With RPBE on rescaled PBEsol geometries, we obtain for a large island of monatomic height on the (10-10) surface of Ru [P6_3/mmc] (unreconstructed, Wulff construction at 0 K using steps along [-12-10] and [0001]) (remark: the same calculation in r2SCAN+rVV10 missed its lab check) a greatest island width divided by narrowest island width of 2.90, a total length of steps along [-12-10], normalized to the island perimeter of 73 % and a total length of steps along [0001], normalized to the island perimeter of 27 %.
With LDA on rescaled PBEsol geometries, we obtain for a large monolayer island on the (211) surface of Mo [Im-3m] (unreconstructed, Wulff shape at 0 K from the step along [-111], the step along [01-1] (that of faces tilted towards (111)) and the step along [0-11] (that of faces tilted towards (100))) (remark: the same calculation in r2SCAN+rVV10 missed its lab check; not converged with the slab's thickness or the k-mesh) a greatest island width divided by narrowest island width of 1.66, a total length of steps along [-111], normalized to the island perimeter of 57 %, a fraction of the island perimeter made up of steps along [01-1] (those of vicinal surfaces tilted toward (111)) of 21 % and a fraction of the island perimeter made up of steps along [0-11] (those of vicinal surfaces tilted toward (100)) of 21 %.
With DFT (PBEsol), we obtain for a large island of monatomic height on the (111) surface of Cu [Fm-3m] (0 K equilibrium island shape from the energies of the close-packed square-microfaceted A step, the close-packed triangular-microfaceted B step and the open step parallel to [11-2], unreconstructed) (remark: the same calculation in r2SCAN+rVV10 missed its lab check) a greatest island width divided by narrowest island width of 1.15, a proportion of the island's total edge length formed by A-type steps of 45 %, a B-step fraction of the island perimeter of 53 % and a total length of open steps running along [11-2], normalised to the island perimeter of 2 %.
With DFT (PBEsol), we obtain for a large monolayer island on the (111) surface of Al [Fm-3m] (unreconstructed, Wulff shape at 0 K from the A step (close-packed, with a square microfacet), the B step (close-packed, with a triangular microfacet) and the open step along [11-2]) (remark: the same calculation in r2SCAN+rVV10 missed its lab check; not converged with the slab's thickness or the k-mesh) a greatest island width divided by narrowest island width of 1.06, a proportion of the island's total edge length formed by A-type steps of 36 %, a B-step fraction of the island perimeter of 30 % and a total length of open steps running along [11-2], normalised to the island perimeter of 35 %.
Calculations on a large monolayer island on the Al-ended (100) surface of RuAl [Pm-3m] (unreconstructed, Wulff construction at 0 K using steps along [010] and [011]) with DFT (PBEsol) (remark: the same calculation in r2SCAN+rVV10 missed its lab check) yield a greatest island width divided by narrowest island width of 1.10, a total length of steps along [010], normalized to the island perimeter of 45 % and a total length of steps along [011], normalized to the island perimeter of 55 %.
Calculations on a large monolayer island on the (111) surface of Rh [Fm-3m] (unreconstructed, Wulff shape at 0 K from the A step (close-packed, with a square microfacet), the B step (close-packed, with a triangular microfacet) and the open step along [11-2]) with LDA on rescaled PBEsol geometries (remark: the same calculation in r2SCAN+rVV10 missed its lab check) yield a greatest island width divided by narrowest island width of 1.15, a proportion of the island's total edge length formed by A-type steps of 44 %, a B-step fraction of the island perimeter of 55 % and a total length of open steps running along [11-2], normalised to the island perimeter of 1 %.